Simulation summary

Crystal, Symmetry, Case, Method, Result, observed
K2SnSi3O9·H2O, P212121, (010) surface, r2SCAN meta-GGA, ionisation energy 6.39 eV, -
(10-14) ordered Hf₀.₅Ti₀.₅N surface, #166, -, r2SCAN meta-GGA, E_surf 1.56 J/m^2, -
MnFe₂TiO₆, #148, -, r2SCAN+U, modulus of elasticity in shear 79 GPa; Young's modulus (Y) 207 GPa, -
CaY3Se4, Pm-3m, -, r2SCAN meta-GGA, ρ_calc 5.33 g/cm³; signed distance to the hull of all other phases (positive above) 14 meV/atom; cohesive energy of the solid 5.14 eV/atom; electronic density of states at the Fermi level N(EF) 0.40 per eV per atom, -
CaV2O4, I41/a, -, r2SCAN+U, calculated lowest direct bandgap 1.41 eV, "CaV2O4 (calcium ferrite type, Pnma): optical gap = 0.07 eV (polycrystal, optical conductivity)"
Li₂MgCdBi₂, #115, -, r2SCAN+rVV10, incompressibility 37 GPa, -
(110) KTlRe₂O₈ surface, #2, -, r2SCAN meta-GGA, E_surf 0.18 J/m^2, -
γ-selenium(IV) oxide, -, -, DD-r2SCANH with spin-orbit coupling, calculated band gap 6.14 eV, -